gas-phase dissociative ionization e⁻ + CuCp(SMe2) → CuCp + Me2S⁺ + 2 e⁻ | B2GP-PLYP-D3(BJ)//ωB97X-D3(BJ) (remark: not checked against measurements) | thermochemical threshold at 0 K 10.26 eV
the reaction cyclo[C(CH2CH3)(SiH3)CHCHCHCH]* → (EtCp)* + SiH3* on Si-terminated CoSi2(111) | r2SCAN+rVV10//rev-vdW-DF2 (remark: not checked against measurements) | reaction energy for separately adsorbed reactants and products -1.60 eV
underdense amorphous InGaZnO₄ of density 5.24 g/cm³, O atom (of a hydroxyl; neighbours In at 2.11 Å (which has 4 O), In at 2.13 Å (5 O); H at 0.964 Å; 0.96 Å from the defect) at an O vacancy holding two H (charge +2; as one H on metal and a hydroxyl; the missing O was bonded to 2 In and 2 Zn; nearest metals In at 2.0 Å, In at 2.2 Å, Zn at 2.2 Å, Zn at 2.3 Å and Ga at 3.4 Å) | LAK ΔSCF on r2SCAN geometries (remark: a learned potential made the glass; without the cell's charged background, about 0.2 eV higher per unit of positive charge) | O 1s core-level binding energy shift relative to the O average in the defect-free film 1.61 eV
gas-phase reaction Zn(C2H5)(hfac) → ZnH(hfac) + C2H4, hfac: hexafluoroacetylacetonate | RPBE//PBE0-D3(BJ) (remark: the same calculation in ωB97M-V missed its lab check) | heat of reaction, ΔH, at 298 K 84.3 kJ/mol
amorphous-phase In₂O₃, In atom (bonded to 6 O; 3.07 Å from the defect) at interstitial H (charge +1; as a hydroxyl; nearest metals In at 2.6 Å, In at 2.7 Å, In at 2.8 Å, In at 2.9 Å and In at 3.1 Å) | HSE06 on r2SCAN geometries (remark: such values missed their lab check, which had only other elements; a learned potential made the glass) | ¹¹⁵In quadrupolar coupling constant C_Q -251 MHz
SiH3F adsorbed on Mo(321) | rev-vdW-DF2 (remark: some starts fell apart, so it may be short-lived) | nearest-neighbour Si_ads–Mo_surf distance 2.47 Å | nearest-neighbour H_ads–Mo_surf distance 1.81 Å | intramolecular F–Si bond length of the adsorbed species 1.61 Å | d_max(Si-H) within the adsorbate 1.78 Å
C in Fd-3m, N on C's site next to interstitial H, charge +1, spin 1/2, about C3v symmetry, nucleus: C with 4 C at 1.48 to 1.55 Å, 1.48 Å from the atom with the most spin, mean of 3 alike | DFT-HSE06 | carbon-13 contact hyperfine coupling -18.6 MHz | ¹³C anisotropic hyperfine parameter b (A∥ = a + 2b) 2.07 MHz | net spin within the atom's Voronoi cell 0.003 electrons | local s-channel spin population (PAW-sphere projection) -0.003 electrons | Np↑ − Np↓ in the atom's PAW sphere -0.005 electrons
GaAs in F-43m, Bi on As's site at the antiphase boundary on (110), after sliding sideways from the ideal structure, charge 0 | PBEsol on rescaled r2SCAN geometries (VASP) (remark: not checked against measurements; the reference site may not be converged) | E_seg at the site nearest the fault plane, negative for binding -0.237 eV
amorphous multicomponent oxide with In, Ga and Zn cations in a mole ratio of 10:1:1, O atom (bonded to 3 In and 1 Zn; 3.08 Å from the defect) at an O vacancy (charge 0; the missing O was bonded to 3 In; nearest metals In at 1.3 Å, In at 1.9 Å, In at 2.5 Å, In at 3.6 Å and In at 3.6 Å) | DFT-r2SCAN (remark: not checked against measurements; a learned potential made the glass; includes a lasting rearrangement of the glass; with the core hole its sign may differ) | O 1s BE shift (initial state only) vs. mean O BE of the defect-free film 0.46 eV | initial-state O 1s core-level shift (CLS) from the same atom's binding energy in the pristine structure 0.25 eV
the gas-phase dissociative ionization e⁻ + CF3CH2OH → CF3CHOH⁺ + H + 2 e⁻, parent molecule: 2,2,2-trifluoroethanol | r2SCAN-D4//ωB97X-D3(BJ) | thermochemical threshold at 0 K 12.18 eV
lone rhodium (Rh) atom on free-standing pristine graphene, lattice stretched 6% in both in-plane directions | RPBE on r2SCAN+rVV10 geometries (remark: not checked against measurements) | out-of-plane migration barrier through the layer from the landing site 4.47 eV
bare Cu(111) slab, reaction SiH2I2 → SiH2I* + I*, 0.88 nm² cell, gas at 10 Pa | transition-state theory on optB88-vdW//r2SCAN+rVV10 (remark: r2SCAN+rVV10 missed its lab check on sticking probabilities; an upper limit; no saddle was found) | log10 of the reactive uptake coefficient at 250 °C 0.0
HCN(a) → CH(a) + N(a) on the Si-terminated (112) face of the tetragonal polymorph of MoSi₂ | r2SCAN+rVV10//rev-vdW-DF2 (remark: the same calculation in rev-vdW-DF2 missed its lab check; the surface itself rearranges) | activation barrier relative to the adsorbed reactant 1.12 eV | ETS relative to the gas-phase reactant -0.70 eV
4H-SiC, carbon-on-silicon antisite paired with a fluorine-on-carbon substitution, 4H polytype, charge 0, Cs symmetry, atom: the defect's C, with 3 C as neighbours | DFT-r2SCAN | Einstein frequency along the stiffest axis (all other atoms fixed) 782 cm^-1 | single-atom vibrational frequency along the axis of intermediate stiffness with all other atoms frozen 778 cm^-1 | Einstein wavenumber along the softest principal axis (all other atoms fixed) 520 cm^-1
the gas-phase reaction SiMe(NMe2)3 + HF → SiMeF(NMe2)2 + HNMe2 | PBE0-D3(BJ) | magnitude of the imaginary frequency at the transition state 222 cm^-1 | length of the F-H bond being cleaved at the first-order saddle point 1.404 Å | length of the Si-N bond being cleaved at the first-order saddle point 1.898 Å | forming N-H bond length in the transition state 1.084 Å | forming Si-F bond length in the transition state 2.322 Å
amorphous multicomponent oxide with In, Ga and Zn cations in a mole ratio of 4:2:3, In atom (with a share of the trapped electrons; neighbours O at 2.10, 2.18, 2.21 and 2.22 Å; nearest metal Ga at 2.91 Å; 4.66 Å from the defect) at interstitial H (charge -1; as a hydroxyl; nearest metals Ga at 2.4 Å, Zn at 2.5 Å, Ga at 2.8 Å, Ga at 2.9 Å and In at 3.0 Å) | LAK ΔSCF on r2SCAN geometries (remark: not checked against measurements; a learned potential made the glass; it may ionize in a larger cell; metals trap two of the electrons, and in HSE06 such forms are almost never as stable as charge +1; includes a lasting rearrangement of the glass; without the cell's charged background, about 0.2 eV higher per unit of positive charge) | In 3d core-level binding energy shift relative to the In average in the defect-free film -0.65 eV
CH₃C(CH₂)NH₂ on Si-terminated NiSi₂(111) | r2SCAN+rVV10//rev-vdW-DF2 (remark: the same calculation in rev-vdW-DF2 missed its lab check on binding energies) | harmonic ΔG_ads at 200 °C, 10 Pa -0.03 eV | harmonic ΔG_ads at 300 °C, 10 Pa 0.23 eV | harmonic ΔG_ads at 400 °C, 10 Pa 0.48 eV
bare Ru(0001) slab, reaction Ru(tmm)(CO)3 → C7H5O3Ru* + H* (by C-H scission; Ru(tmm)(CO)3 = tricarbonyl(trimethylenemethane)ruthenium) at a full inhibitor layer of 1,2,4-triazole (bound by triazole → C2H3N3*; 3.8 per nm²), less one molecule per cell,, 1.57 nm² cell | r2SCAN+rVV10 (remark: not checked against measurements; the inhibitors move aside, over an unknown barrier; the top may be a constrained point on the way into the layer) | ETS − E(separated reactants) -1.01 eV | change in transition-state energy on inhibition, inhibited minus uninhibited, most favourable site on each surface 2.62 eV
the gas-phase ion-pair formation e⁻ + InH(OtBu) → InH⁻ + OtBu⁺ (rearranged) + e⁻ | r2SCAN-D4//ωB97X-D3(BJ) (remark: not checked against measurements) | thermochemical threshold at 0 K 7.48 eV
perovskite modification of BaTiO₃, (001) film at +3% biaxial strain, space group Amm2, pseudocubic axes a ≤ b, single domain at 0 K and fixed strain | DFT-PBEsol (remark: the same calculation in r2SCAN+rVV10 missed its lab check; the cell is polar, so this may be a frozen ferroelectric's response) | average static permittivity ⟨εs⟩ 43.0 | out-of-plane static dielectric constant 76.1 | εs along a 26.4 | static permittivity εb 26.4 | static k value in the c direction 76.1
unsupported (001) nanosheet comprising 6 cationic layers of t-HfO₂ (P42/nmc), indexed on a 3.6 × 3.6 × 5.2 Å cell, with 1 HCl taken up on each face per 25 Å² cell | r2SCAN+rVV10 (remark: not checked against measurements; the film left that phase as it relaxed, and what it became depends on the search; sensitive to the arrangement of H) | mean cation–anion bond length in cation layer 1 (numbered from the higher-vacuum-level side) 2.131 Å | mean cation–anion bond length in cation layer 2 (numbered from the higher-vacuum-level side) 2.104 Å | mean cation–anion bond length in cation layer 3 (numbered from the higher-vacuum-level side) 2.107 Å | mean cation–anion bond length in cation layer 4 (numbered from the higher-vacuum-level side) 2.107 Å | mean cation–anion bond length in cation layer 5 (numbered from the higher-vacuum-level side) 2.106 Å | mean cation–anion bond length in cation layer 6 (numbered from the higher-vacuum-level side) 2.091 Å
hydrogenated amorphous silicon carbide (SiC:H) with 42% H (modelled as Si40C44H60), one Ar atom, at one cell's bottleneck, centred 1.51 Å from the nearest atom of the undisturbed glass, closest contact Ar to H 2.16 Å, at the transition state | r2SCAN+rVV10 (remark: the glass is a bond-switching model) | ω_harm of the guest (highest mode, fixed host) 230 cm^-1 | 2nd highest harmonic vibrational wavenumber of the guest in the rigid glass 140 cm^-1
InGaZnO4 (R3m) with Ti on 11.1% of the Ga sites (1.4×10²¹ cm⁻³), crystal with Ga and Zn in separate layers, periodic array of neutral dopants, at the undoped r2SCAN lattice, site symmetry m | DFT-r2SCAN (remark: not checked against measurements; the cell's shape limits the site symmetry) | interatomic distance from Ti averaged over its first nearest neighbors (1NN) 1.905 Å | min. NN distance of Ti 1.865 Å | maximum Ti–ligand bond length 1.974 Å | distance of Ti from the ideal lattice position 0.00 Å | average bond length of the replaced host atom before doping 1.932 Å
wurtzite ZnO doped with 50% Mg on the cation sites, (0001) film at -2% biaxial strain, one quasi-random Zn24Mg24O48 cell | DFT-r2SCAN (remark: not checked against measurements) | kt^2 8.3 %
reaction of HF₂⁻ with Ge(GeH₃)₂F-H (a germanium cluster model) in water that breaks the Ge–H bond, 3 further explicit waters, etchant at 1 mol/L, an alternative to the lowest path found, direct path with no adduct | PBE0-D3(BJ)/SMD//B3LYP-D4 (remark: this method missed its lab check; ωB97M-V's barriers for Ge and SiGe are far above those from measured etch rates) | Gibbs free energy barrier at 25 °C (largest rise from the reactants or any preceding minimum) 125.5 kJ/mol
gaseous SiH2FI⁻, doublet, anion of: fluoroiodosilane | ωB97X-D3(BJ) | energy of zero-point vibrations 0.503 eV | lowest harmonic frequency 141 cm^-1 | maximum harmonic vibrational wavenumber 2152 cm^-1
otherwise H-covered Si(001)-2×1, reaction B2H6(g) → BH3* + BH3(g) (dissociative adsorption) at the two atoms of one dimer (bare Ge and bare Ge), 2.36 nm² cell | r2SCAN+rVV10 | ZPE contribution to the adsorption energy of the precursor state before reaction 0.02 eV | zero-point vibrational energy (ZPVE) correction to the reaction energy between separated reactants and separated products -0.20 eV
missing nitrogen atom near the interface of Al₀.₂₅Ga₀.₇₅N coherently grown on GaN(0001), 1.6 Å into the GaN from interface 1, the Ga face, (0001), of GaN against Al0.25Ga0.75N, at a site bonded to 4 Ga | HISS (remark: one site in one model; the same calculation in HSE06 missed its lab check) | Et − Ev (+3/+1), GaN 0.89 eV | Et − Ev (+1/0), GaN 3.60 eV | Et − Ev (0/-1), GaN 3.66 eV
gaseous TaCl2Br⁻, quartet, anion of: bromodichlorotantalum | r2SCAN-D4//ωB97X-D3(BJ) | Eel(doublet) − Eel(quartet) 0.24 eV
a regular O atom near the interface of amorphous SiO2 on amorphous InGaZnO4, 2.2 Å into the amorphous InGaZnO4 from interface 1, total charge +1, reaction: O-H → H on another O, sought towards the channel's middle | DFT-HSE06 (remark: one path at one site in one model; not checked against measurements) | activation energy of the forward reaction 0.52 eV
TiAlN₂ in I4₁/amd, No. 141, platinum-on-nitrogen substitution, an ordered alloy | optB86b-vdW on r2SCAN geometries (remark: not checked against measurements) | defect formation energy of dissolved Pt, chemical potentials set by bulk Pt and N₂ 8.11 eV
AlN in P6₃mc, No. 186, ordered substitutional alloy with Ca occupying 1/8 of the Al sites, wurtzite structure, neutral Al7CaN8 cell of symmetry Cm | DFT-PBEsol | lattice constant a_avg expressed for the parent unit cell 3.188 Å | mean lattice constant b (of the host's cell) 3.176 Å | mean c lattice constant per host cell 5.102 Å | mean cell angle β (of the host's cell) 90.69 degrees | mean cell angle γ (of the host's cell) 119.87 degrees